{"formula": "orthorhombic ZrTi2GeO8", "sg": "Cmm2", "xc": "r2SCAN", "lattice constant a [Å]": 6.487, "lattice constant b [Å]": 6.575, "lattice constant c [Å]": 6.045}
{"formula": "orthorhombic SiSn(001) slab", "sg": "Fmmm", "case": "H-terminated 16.4 Å slab", "xc": "r2SCAN", "distance between the film's outermost nuclei other than H [Å]": 14.62, "shortest distance between two atoms other than H [Å]": 2.422}
{"formula": "Co3Si2Ge", "sg": "P-3m1", "xc": "HSE06", "net moment [μB per atom]": 0.47}
{"formula": "scheelite-type SrMoO4", "sg": "I41/a", "case": "Ru substituting for Sr, 1 in 4", "xc": "PBEsol", "lattice constant a [Å]": 5.320, "lattice constant c [Å]": 11.51, "mean distance from the doped site to its 8 nearest neighbours [Å]": 2.422, "change in volume per atom [%]": -5.472}
{"formula": "orthorhombic InAlBP3(100) slab", "sg": "Pmn2_1", "case": "11.1 Å thick layer", "xc": "r2SCAN", "surface energy [J/m²]": 0.63}
{"formula": "orthorhombic In2Al5Sb7", "sg": "Imm2", "case": "neutral Al(In) defect, 28-atom simulation cell, with respect to the elemental phases", "xc": "PBEsol", "defect formation energy [eV]": -0.11}
{"formula": "tetragonal HfRh4Zn2Si", "sg": "P4/mmm", "xc": "optPBE-vdW", "density of states within about 0.4 eV of the Fermi level [states/eV per atom]": 0.249}
{"formula": "tetragonal Sn2HgBi2", "sg": "P4/mbm", "xc": "HSE06", "density of states within about 0.2 eV of the Fermi level [states/eV per atom]": 0.412}
{"formula": "cubic MgMoFe4", "sg": "F-43m", "case": "W(Mo) defect, 1 in every 4 substituted", "xc": "PBEsol", "remark": "doubtful", "density of states within about 0.4 eV of the Fermi level [states/eV per atom]": 0.981, "spin polarisation near the Fermi level [%]": -6.88, "net spin moment of the cell [μB]": 22.89, "largest spin moment on one atom [μB]": 1.634}
{"formula": "Sc6P2As3Sb", "sg": "C2/m", "xc": "HSE06", "density of states within about 0.4 eV of the Fermi level [states/eV per atom]": 0.094}
{"formula": "AgCuHgGeS4", "sg": "I-4", "case": "Zn substituting for Cu, 1 in 4", "xc": "LDA", "calculated gap between filled and empty levels [eV]": 0.000}
{"formula": "tetragonal Mn3O4", "sg": "I4_1/a", "case": "neutral V(Mn) defect (site 2 of 2), supercell size: 28 atoms", "xc": "r2SCAN", "calculated widest gap near the Fermi level [eV]": 0.558, "calculated gap between filled and empty levels [eV]": 0.558}
{"formula": "monoclinic B3NPAs", "sg": "Cm", "xc": "r2SCAN", "energy of formation [eV per atom]": -0.15}
{"formula": "Zn2C2P3N", "sg": "Cc", "xc": "r2SCAN", "hole mass (harmonic mean over directions) [m_e]": 0.840, "energy of mixing from ZnCN2 and ZnCP2 in the I-42d structure [meV/atom]": 16.69}
{"formula": "tetragonal Sr2Cu6As5", "sg": "I4/mmm", "case": "neutral Cu(As) defect (site 2 of 3), 26-atom simulation cell, with respect to the elemental phases", "xc": "r²SCAN+SOC", "remark": "doubtful: it includes the strain energy of another functional's geometry", "defect formation energy [eV]": 0.86}
{"formula": "Ta6CrRu", "sg": "I4/mmm", "case": "(100) surface, 11.2 Å film", "xc": "vdW-DF-cx", "remark": "doubtful: it includes the strain energy of another functional's geometry", "surface energy [J/m²]": 3.21}
{"formula": "tetragonal TiNbV(110) slab", "sg": "P4/nmm", "case": "6.7 Å thick layer", "xc": "r2SCAN", "density of states within about 0.2 eV of the Fermi level [states/eV per atom]": 1.407}
{"formula": "MnSe2O5", "sg": "C2/c", "case": "(001) surface, 5.1 Å film", "xc": "r²SCAN+rVV10", "electron affinity [eV]": 2.72}
{"formula": "macedonite (PbTiO3)", "case": "As(O) defect (1-fold site), 1 in every 18 substituted", "xc": "OFR2", "calculated widest gap near the Fermi level [eV]": 0.815, "calculated gap between filled and empty levels [eV]": 0.000}
{"formula": "tetragonal Pd2MnTe4", "sg": "I4_1/amd", "case": "Se(Te) defect, 1 in every 16 substituted", "xc": "vdW-DF-cx", "remark": "doubtful: it includes the strain energy of another functional's geometry", "substitution energy [eV]": -0.21}
{"formula": "orthorhombic Ti5Te(100) slab", "sg": "Cmmm", "case": "6.0 Å thick layer", "xc": "HSE06", "work function [eV]": 3.83}
{"formula": "Sr2ZrTaO6", "sg": "Fm-3m", "xc": "HSE06", "highest zone-centre vibration of the computed cell [cm⁻¹]": 827.1, "Poisson's ratio (Hill average)": 0.300, "longitudinal speed of sound in a polycrystal [km/s]": 6.676, "transverse speed of sound in a polycrystal [km/s]": 3.568, "elastic Debye temperature [K]": 497.1}
{"formula": "monoclinic AgSnSi2Te4", "sg": "P2/m", "xc": "r2SCAN", "volume [Å³ per atom]": 26.1}
{"formula": "Mn2Fe5Al", "sg": "I4/mmm", "case": "(100) surface, 5.8 Å film", "xc": "HSE06", "density of states within about 0.2 eV of the Fermi level [states/eV per atom]": 0.340, "spin polarisation near the Fermi level [%]": -5.76, "largest spin moment on one atom [μB]": 3.758}